DFT results

rutile stannic oxide, vacancy-assisted diffusion of substitutional Al on Sn sites, -5 charge state | RPA+ on HSE06's orbitals (remark: The guest and the vacancy have formal charges of one sign, so they may repel, and be kept together only by the definition; this method missed its lab check) | three-dimensional diffusion barrier: 2.00 eV
β-trisilicon tetranitride, Si$_{\mathrm{N}}$–Hf$_{\mathrm{Si}}$ | HSE06 | (0/+1) charge transition level above the VBM: 3.15 eV | donor ionization energy (0/+1): 2.63 eV | acceptor ionization energy (-1/0): 3.38 eV | (-1/0) charge transition level below the CBM: 2.39 eV | (-2/-1) charge transition level above the VBM: 4.65 eV | (-2/-1) charge transition level below the CBM: 1.12 eV
BaAl$_4$S$_7$ [Pmn2$_1$], (1 0 0) surface, top layer a half layer of BaS, then AlS$_2$ | r2SCAN | out-of-plane displacement of outer sulfur atoms (positive away from the slab centre): 0.08 Å | out-of-plane displacement of outer barium atoms (positive away from the slab centre): -0.41 Å
calcite-type ScBO$_{3}$, substitutional Eu on the Sc site | r2SCAN with HSE06 band edges | emission FWHM at 300 K for hole capture in charge state -1: 0.61 eV